GaN(0001) with θ(OH) = 0.75 and θ(H2O) = 0.25 per top-layer Ga atom, reaction O-H* + MoF6 → O-MoF5* + HF, 10 Pa gas pressure, 1.05 nm² cell by transition-state theory on ωB97M-V//r2SCAN+rVV10 (remark: r2SCAN+rVV10 missed its lab check on sticking probabilities; a higher saddle may lie on the way; includes a surface proton's move; the polar slab has an unscreened field; the slab has a lower form) -> log10 of the net rate per site in s⁻¹ at 150 °C, for this reaction in the absence of competing ones 4.2, log10 of the net rate per site in s⁻¹ at 250 °C, for this reaction in the absence of competing ones 4.2, log10 of the net rate per site in s⁻¹ at 350 °C, for this reaction in the absence of competing ones 4.2, log10 of the net rate per site in s⁻¹ at 450 °C, for this reaction in the absence of competing ones 4.1
clean molybdenum (110) surface, reaction [C4H9S]* + InCp → C5H5* + [C4H9S]In (InCp = (cyclopentadienyl)indium) at a full inhibitor layer of butanethiol (bound by BuSH → C4H9S* + ½ H2; 5.9 per nm²), 10 Pa gas pressure, 1.54 nm² cell by transition-state theory on rev-vdW-DF2//r2SCAN+rVV10 (remark: not checked against measurements; a higher saddle may lie on the way; an unconfirmed saddle; the separated products may be too high; with estimated vibrations) -> log10 of the net rate per site in s⁻¹ at 150 °C, for this reaction in the absence of competing ones -25.7, log10 of the net rate per site in s⁻¹ at 250 °C, for this reaction in the absence of competing ones -20.9, log10 of the net rate per site in s⁻¹ at 350 °C, for this reaction in the absence of competing ones -17.5
(2×1) oxygen-covered W(110) surface (½ ML in threefold sites), reaction C4H9S* → C4H9* + S* at a full inhibitor layer of butanethiol (bound by BuSH → C4H9S* + ½ H2; 5.3 per nm²), cell footprint 1.70 nm² by transition-state theory on r2SCAN+rVV10 (remark: this method missed its lab check on layers' densities and losses; a product that is written as adsorbed lies loose; the loss may only thin the layer; the product can fall back, so it assumes a further step that takes 1 s; the product is barely a minimum; the products may lie far above their lowest places; with estimated vibrations) -> log10 of the net rate per site in s⁻¹ at 150 °C, for this reaction in the absence of competing ones -9.2, log10 of the net rate per site in s⁻¹ at 250 °C, for this reaction in the absence of competing ones -7.4, log10 of the net rate per site in s⁻¹ at 350 °C, for this reaction in the absence of competing ones -6.2, log10 of the net rate per site in s⁻¹ at 450 °C, for this reaction in the absence of competing ones -5.3
amorphous TiO2 film surface with an areal OH density of 4.1/nm², reaction HfCl4 → HfCl4* (between the inhibitors) at a full inhibitor layer of trimethoxy(propyl)silane (bound by Si(nPr)(OMe)3 + H* → SiC5H13O2* + CH4O; 2.0 per nm²), 10 Pa gas pressure, 1.46 nm² cell by transition-state theory on HSE06-D3(BJ)//r2SCAN+rVV10 (remark: not checked against measurements; from a constrained structure, not a true saddle; one patch of a glass that a learned potential made; the product can fall back, so it assumes a further step that takes 1 s; the top may be a constrained point on the way into the layer; with estimated vibrations) -> log10 of the net rate per site in s⁻¹ at 350 °C, for this reaction in the absence of competing ones 3.4
bare (100) face of TiN, reaction Mo(cht)(CO)3 → Mo(cht)(CO)2* + CO* (and then CO leaves to the gas; Mo(cht)(CO)3 = tricarbonyl(cycloheptatriene)molybdenum) at a full inhibitor layer of ethanol (bound by EtOH → C2H5O* + ½ H2; 6.7 per nm²), 10 Pa gas pressure, 1.78 nm² cell by transition-state theory on optB88-vdW//r2SCAN+rVV10 (remark: not checked against measurements; a higher saddle may lie on the way; from a constrained structure, not a true saddle; its electronic state is in doubt; with estimated vibrations) -> log10 of the net rate per site in s⁻¹ at 150 °C, for this reaction in the absence of competing ones -24.1, log10 of the net rate per site in s⁻¹ at 250 °C, for this reaction in the absence of competing ones -20.1, log10 of the net rate per site in s⁻¹ at 350 °C, for this reaction in the absence of competing ones -17.4
clean platinum (111) surface, reaction C2H3O2* + H2 → AcOH + H* at a full inhibitor layer of acetic acid (bound by AcOH → C2H3O2* + ½ H2; 7.2 per nm²), 10 Pa gas pressure, 1.67 nm² cell by transition-state theory on rev-vdW-DF2//r2SCAN+rVV10 (remark: r2SCAN+rVV10 missed its lab check on layers' densities and losses; a bond of the adsorbed molecule is much longer than in the gas) -> log10 of the net rate per site in s⁻¹ at 150 °C, for this reaction in the absence of competing ones 0.0, log10 of the net rate per site in s⁻¹ at 250 °C, for this reaction in the absence of competing ones 0.6, log10 of the net rate per site in s⁻¹ at 350 °C, for this reaction in the absence of competing ones 1.0, log10 of the net rate per site in s⁻¹ at 450 °C, for this reaction in the absence of competing ones 1.2
amorphous Al2O3 with 7.2 OH per nm², reaction MoCl5 → MoCl4* + Cl* at a full inhibitor layer of benzoic acid (bound by PhCOOH + OH* → C7H5O2* + H2O; 4.5 per nm²), 1.11 nm² cell, gas at 10 Pa by transition-state theory on r2SCAN+rVV10 (remark: not checked against measurements; from a constrained structure, not a true saddle; one patch of a glass that a learned potential made; the final products' energy is unknown; the slab has a lower form; with estimated vibrations) -> log10 of the net rate per site in s⁻¹ at 250 °C, for this reaction in the absence of competing ones -42.5, log10 of the net rate per site in s⁻¹ at 400 °C, for this reaction in the absence of competing ones -33.5, log10 of the net rate per site in s⁻¹ at 550 °C, for this reaction in the absence of competing ones -27.8
bare Cu(111), reaction Hf(NMe2)4 → Hf(NMe2)3* + NMe2* (Hf(NMe2)4 = tetrakis(dimethylamido)hafnium) at a full inhibitor layer of butanoic acid (bound by nPrCOOH → C4H7O2* + ½ H2; 6.1 per nm²), 1.48 nm² cell, gas at 10 Pa by transition-state theory on rev-vdW-DF2//r2SCAN+rVV10 (remark: not checked against measurements; a lower path may exist; a structure isn't fully relaxed; from a constrained structure, not a true saddle; the final products' energy is unknown; the inhibitors move aside, over an unknown barrier; with estimated vibrations) -> log10 of the net rate per site in s⁻¹ at 150 °C, for this reaction in the absence of competing ones -77.1, log10 of the net rate per site in s⁻¹ at 250 °C, for this reaction in the absence of competing ones -63.4, log10 of the net rate per site in s⁻¹ at 350 °C, for this reaction in the absence of competing ones -54.1
amorphous HfO2 film surface with an areal OH density of 6.7/nm², reaction O-H* + HfCpCl3 → O-HfCl3* + CpH (HfCpCl3 = trichloro(cyclopentadienyl)hafnium) at a full inhibitor layer of acetylacetone (enol) (bound by Hacac + OH* → C5H7O2* + H2O; 3.3 per nm²), 10 Pa gas pressure, 1.19 nm² cell by transition-state theory on HSE06-D3(BJ)//r2SCAN+rVV10 (remark: not checked against measurements; a surface atom is drawn up, over an unknown barrier; an unconfirmed saddle; one patch of a glass that a learned potential made; with estimated vibrations) -> log10 of the net rate per site in s⁻¹ at 150 °C, for this reaction in the absence of competing ones -22.1, log10 of the net rate per site in s⁻¹ at 250 °C, for this reaction in the absence of competing ones -18.3, log10 of the net rate per site in s⁻¹ at 350 °C, for this reaction in the absence of competing ones -15.7
amorphous SiO2 film surface with an areal OH density of 4.1/nm², reaction O-[C10H23Si]* + Hf(NMe2)4 → O-Hf(NMe2)3* + [C10H23Si]NMe2 (Hf(NMe2)4 = tetrakis(dimethylamido)hafnium) at a full inhibitor layer of (dimethylamino)dimethyl(octyl)silane (bound by SiMe2(nOct)(NMe2) + H* → SiC10H23* + C2H7N; 2.8 per nm²), less one molecule per cell,, 10 Pa gas pressure, 1.45 nm² cell by transition-state theory on HSE06-D3(BJ)//r2SCAN+rVV10 (remark: not checked against measurements; a higher saddle may lie on the way; an unconfirmed saddle; one patch of a glass that a learned potential made; other bonds change too; the reference layer relaxed to a lower form; the separated products may be too high; the slab has a lower form; with estimated vibrations) -> log10 of the net rate per site in s⁻¹ at 150 °C, for this reaction in the absence of competing ones -28.1, log10 of the net rate per site in s⁻¹ at 250 °C, for this reaction in the absence of competing ones -24.0, log10 of the net rate per site in s⁻¹ at 350 °C, for this reaction in the absence of competing ones -21.1
clean ruthenium (0001) surface, reaction Ru(acac)3 → C15H20O6Ru* + H* (by C-H scission; Ru(acac)3 = tris(acetylacetonato)ruthenium), 10 Pa gas pressure, 1.57 nm² cell by transition-state theory on r2SCAN+rVV10 (remark: this method missed its lab check on sticking probabilities; assumes that the H is carried off; crowded by its periodic images; the adsorbed molecule has a nearly broken bond) -> log10 of the net rate per site in s⁻¹ at 150 °C, for this reaction in the absence of competing ones -1.3, log10 of the net rate per site in s⁻¹ at 250 °C, for this reaction in the absence of competing ones 1.3, log10 of the net rate per site in s⁻¹ at 350 °C, for this reaction in the absence of competing ones 3.0, log10 of the net rate per site in s⁻¹ at 450 °C, for this reaction in the absence of competing ones 3.8
Si(100)-2×1 fully covered by H–Si–Si–OH dimers with the same orientation along the row, reaction Si-H* + MoCl5 → Si-Cl* + MoHCl4 at a full inhibitor layer of (dimethylamino)trimethylsilane (bound by SiMe3(NMe2) + H* → SiC3H9* + C2H7N; 3.4 per nm²), less one molecule per cell,, 10 Pa gas pressure, 1.18 nm² cell by transition-state theory on r2SCAN+rVV10 (remark: not checked against measurements; an electron may have moved between the precursor and the surface; an unconfirmed saddle; with estimated vibrations) -> log10 of the net rate per site in s⁻¹ at 250 °C, for this reaction in the absence of competing ones -4.0, log10 of the net rate per site in s⁻¹ at 400 °C, for this reaction in the absence of competing ones -3.2, log10 of the net rate per site in s⁻¹ at 550 °C, for this reaction in the absence of competing ones -2.6
hydroxylated hexagonal La2O3(0001) slab with a surface OH concentration of 10.0 nm⁻², reaction MoO2Cl2 → MoO2Cl* + Cl*, 10 Pa gas pressure, 1.20 nm² cell by transition-state theory on optB88-vdW//r2SCAN+rVV10 (remark: r2SCAN+rVV10 missed its lab check on sticking probabilities; a higher saddle may lie on the way; an unconfirmed saddle; includes a surface proton's move; other bonds change too; the product can fall back, so it assumes a further step that takes 1 s; the product is barely a minimum; the slab has a lower form; the surface has many forms, and lower ones may exist; with estimated vibrations) -> log10 of the net rate per site in s⁻¹ at 150 °C, for this reaction in the absence of competing ones -0.2, log10 of the net rate per site in s⁻¹ at 250 °C, for this reaction in the absence of competing ones -0.1, log10 of the net rate per site in s⁻¹ at 350 °C, for this reaction in the absence of competing ones 0.0, log10 of the net rate per site in s⁻¹ at 450 °C, for this reaction in the absence of competing ones 0.0
amorphous Si3N4 with surface densities of 4.3 NH2 and 4.3 NH per nm², reaction N-H* + Ru(EtCp)2 → N-Ru(EtCp)* + EtCpH (Ru(EtCp)2 = bis(ethylcyclopentadienyl)ruthenium) at a full inhibitor layer of (3-aminopropyl)triethoxysilane (bound by APTES → SiC9H22NO3* + H*; 1.7 per nm²), less one molecule per cell,, 10 Pa gas pressure, 1.16 nm² cell by transition-state theory on HSE06-D3(BJ)//r2SCAN+rVV10 (remark: not checked against measurements; an unconfirmed saddle; its edge-sharing tetrahedra may be unusually reactive; one patch of a glass that a learned potential made; the separated products may be too high; the slab has a lower form; with estimated vibrations) -> log10 of the net rate per site in s⁻¹ at 150 °C, for this reaction in the absence of competing ones -19.5, log10 of the net rate per site in s⁻¹ at 250 °C, for this reaction in the absence of competing ones -15.6, log10 of the net rate per site in s⁻¹ at 350 °C, for this reaction in the absence of competing ones -13.2
amorphous WO3 with 4.1 OH per nm² (a model of tungsten's native oxide), reaction O-H* + Mo(MeCp)(CO)2(NO) → O-Mo(CO)2(NO)* + MeCpH (Mo(MeCp)(CO)2(NO) = dicarbonyl(methylcyclopentadienyl)(nitrosyl)molybdenum), 1.46 nm² cell, gas at 10 Pa by transition-state theory on optB88-vdW//r2SCAN+rVV10 (remark: r2SCAN+rVV10 missed its lab check on sticking probabilities; a lower path may exist; one patch of a glass that a learned potential made) -> log10 of the net rate per site in s⁻¹ at 150 °C, for this reaction in the absence of competing ones 0.7, log10 of the net rate per site in s⁻¹ at 250 °C, for this reaction in the absence of competing ones 0.3, log10 of the net rate per site in s⁻¹ at 350 °C, for this reaction in the absence of competing ones 0.0, log10 of the net rate per site in s⁻¹ at 450 °C, for this reaction in the absence of competing ones -0.1
bare C54-TiSi2(001), reaction Ru(C6H6)(chd) → C12H13Ru* + H* (by C-H scission; Ru(C6H6)(chd) = (benzene)(1,3-cyclohexadiene)ruthenium), 1.57 nm² cell, gas at 10 Pa by transition-state theory on rev-vdW-DF2//r2SCAN+rVV10 (remark: this method missed its lab check on sticking probabilities; a higher saddle may lie on the way; assumes that the H is carried off; the adsorbed molecule has a nearly broken bond; the slab has a lower form) -> log10 of the net rate per site in s⁻¹ at 150 °C, for this reaction in the absence of competing ones 4.2, log10 of the net rate per site in s⁻¹ at 250 °C, for this reaction in the absence of competing ones 4.2, log10 of the net rate per site in s⁻¹ at 350 °C, for this reaction in the absence of competing ones 4.1, log10 of the net rate per site in s⁻¹ at 450 °C, for this reaction in the absence of competing ones 4.1
wurtzite CoO(0001) with 5.7 bridging OH per nm² (a model of cobalt's native oxide), reaction Mo(PhEt)2 → C16H19Mo* + H* (by C-H scission; Mo(PhEt)2 = bis(ethylbenzene)molybdenum), 1.40 nm² cell, gas at 10 Pa by transition-state theory on HSE06-D3(BJ)//r2SCAN+rVV10 (remark: r2SCAN+rVV10 missed its lab check on sticking probabilities; a lower path may exist; a spin crossing wasn't calculated; a structure isn't fully relaxed; the product can fall back, so it assumes a further step that takes 1 s; with estimated vibrations) -> log10 of the net rate per site in s⁻¹ at 150 °C, for this reaction in the absence of competing ones -27.9, log10 of the net rate per site in s⁻¹ at 250 °C, for this reaction in the absence of competing ones -25.2, log10 of the net rate per site in s⁻¹ at 350 °C, for this reaction in the absence of competing ones -23.4, log10 of the net rate per site in s⁻¹ at 450 °C, for this reaction in the absence of competing ones -22.1
clean cobalt (0001) surface, reaction [C4H7O]* + Hf(NMe2)4 → NMe2* + [C4H7O]Hf(NMe2)3* (Hf(NMe2)4 = tetrakis(dimethylamido)hafnium) at a full inhibitor layer of butanal (bound by butanal → C4H7O* + ½ H2; 6.1 per nm²), less one molecule per cell,, 10 Pa gas pressure, 1.47 nm² cell by transition-state theory on optB88-vdW//r2SCAN+rVV10 (remark: not checked against measurements; from a constrained structure, not a true saddle; the final products' energy is unknown; the reference layer relaxed to a lower form; with estimated vibrations) -> log10 of the net rate per site in s⁻¹ at 150 °C, for this reaction in the absence of competing ones -42.0, log10 of the net rate per site in s⁻¹ at 250 °C, for this reaction in the absence of competing ones -35.0, log10 of the net rate per site in s⁻¹ at 350 °C, for this reaction in the absence of competing ones -30.3
hydroxylated rutile SnO2(110), with 4.7 terminal OH and 4.7 bridging OH per nm², reaction O-H* + MoO2Cl2 → O-MoO2Cl* + HCl, 1.29 nm² cell, gas at 10 Pa by transition-state theory on ωB97M-V//r2SCAN+rVV10 (remark: r2SCAN+rVV10 missed its lab check on sticking probabilities; sensitive to the slab's thickness) -> log10 of the net rate per site in s⁻¹ at 150 °C, for this reaction in the absence of competing ones 3.7, log10 of the net rate per site in s⁻¹ at 250 °C, for this reaction in the absence of competing ones 2.9, log10 of the net rate per site in s⁻¹ at 350 °C, for this reaction in the absence of competing ones 2.4, log10 of the net rate per site in s⁻¹ at 450 °C, for this reaction in the absence of competing ones 2.1
bare cubic TaN(100), distorted, reaction BuSH → SH* + C4H9* (BuSH = butanethiol), 1.54 nm² cell, gas at 10 Pa by transition-state theory on r2SCAN+rVV10 (remark: this method missed its lab check on sticking probabilities; a structure isn't fully relaxed; its electronic state is in doubt; the ideal slab's distortion is peculiar to this cell; with estimated vibrations) -> log10 of the net rate per site in s⁻¹ at 150 °C, for this reaction in the absence of competing ones 3.9, log10 of the net rate per site in s⁻¹ at 250 °C, for this reaction in the absence of competing ones 4.2, log10 of the net rate per site in s⁻¹ at 350 °C, for this reaction in the absence of competing ones 3.7, log10 of the net rate per site in s⁻¹ at 450 °C, for this reaction in the absence of competing ones 3.2
H-terminated Ge(100)-(2×1), one H per surface dimer atom, reaction AsH3 → AsH2* + H*, 10 Pa gas pressure, 1.28 nm² cell by transition-state theory on rev-vdW-DF2//r2SCAN+rVV10 (remark: this method missed its lab check on sticking probabilities; the product can fall back, so it assumes a further step that takes 1 s; with estimated vibrations) -> log10 of the net rate per site in s⁻¹ at 150 °C, for this reaction in the absence of competing ones -18.2, log10 of the net rate per site in s⁻¹ at 250 °C, for this reaction in the absence of competing ones -16.0, log10 of the net rate per site in s⁻¹ at 350 °C, for this reaction in the absence of competing ones -15.5, log10 of the net rate per site in s⁻¹ at 450 °C, for this reaction in the absence of competing ones -15.0
hydroxylated monoclinic ZrO2(-111), with 4.5 bridging OH per nm², carrying the product of O-H* + Ru(PhEt)(Et-chd) → O-Ru(PhEt)(Et-chd·H)*, reaction Ru(PhEt)(Et-chd·H)* + H2 → RuH(PhEt)* + Et-chd·H2, 10 Pa gas pressure, 1.33 nm² cell by transition-state theory on rev-vdW-DF2//r2SCAN+rVV10 (remark: not checked against measurements; a lower path may exist; its electronic state is in doubt; the saddle may be that of another motion; with estimated vibrations) -> log10 of the net rate per site in s⁻¹ at 150 °C, for this reaction in the absence of competing ones -11.4, log10 of the net rate per site in s⁻¹ at 250 °C, for this reaction in the absence of competing ones -8.3, log10 of the net rate per site in s⁻¹ at 350 °C, for this reaction in the absence of competing ones -6.1, log10 of the net rate per site in s⁻¹ at 450 °C, for this reaction in the absence of competing ones -4.6
OH-terminated a-MoO3 (4.1 OH/nm²) as a model for molybdenum native oxide, reaction Ru(EtCp)2 → C14H17Ru* + H* (by C-H scission; Ru(EtCp)2 = bis(ethylcyclopentadienyl)ruthenium) at a full inhibitor layer of pyridine (bound by pyridine → C5H4N* + H*; 2.0 per nm²), less one molecule per cell,, 10 Pa gas pressure, 1.46 nm² cell by transition-state theory on r2SCAN+rVV10 (remark: not checked against measurements; an unconfirmed saddle; its electronic state is in doubt; one patch of a glass that a learned potential made; the product can fall back, so it assumes a further step that takes 1 s; with estimated vibrations) -> log10 of the net rate per site in s⁻¹ at 150 °C, for this reaction in the absence of competing ones -19.8, log10 of the net rate per site in s⁻¹ at 250 °C, for this reaction in the absence of competing ones -18.7, log10 of the net rate per site in s⁻¹ at 350 °C, for this reaction in the absence of competing ones -17.9
clean iridium (111) surface, reaction Hf(NMe2)4 → C8H23HfN4* + H* (by C-H scission; Hf(NMe2)4 = tetrakis(dimethylamido)hafnium) at a full inhibitor layer of (dimethylamino)trimethylsilane (bound by SiMe3(NMe2) → SiC5H14N* + ½ H2; 1.9 per nm²), 10 Pa gas pressure, 1.59 nm² cell by transition-state theory on rev-vdW-DF2//r2SCAN+rVV10 (remark: not checked against measurements; assumes that the H is carried off; with estimated vibrations) -> log10 of the net rate per site in s⁻¹ at 150 °C, for this reaction in the absence of competing ones -13.5, log10 of the net rate per site in s⁻¹ at 250 °C, for this reaction in the absence of competing ones -12.4, log10 of the net rate per site in s⁻¹ at 350 °C, for this reaction in the absence of competing ones -11.6